With r²SCAN+rVV10, we obtain for the reaction O-AlEt(OH)* + H2O → O-Al(OH)2* + C2H6 (co-reactant's ligand exchange; following O-H* + AlEt3 → O-AlEt2* + C2H6 and then O-AlEt2* + H2O → O-AlEt(OH)* + C2H6; the grafted Al is bonded to one O and one OH of the surface) on (101)-oriented alpha-cristobalite SiO₂ with a silanol number of 4.9 OH/nm2 (all single silanols) (1.63 nm² supercell) a saddle-point distance R(Al···O) of the bond formed in the reaction of 1.83 Å, a saddle-point distance R(H···O) of the bond formed in the reaction of 1.55 Å, a saddle-point distance R(H···C) of the bond formed in the reaction of 1.38 Å, an interatomic O-H distance at the TS for the shorter of two bonds that break of 1.03 Å, a transition-state O-H bond length, longer of the two bonds broken of 1.29 Å and a TS bond length of the scissile Al-C bond of 2.05 Å.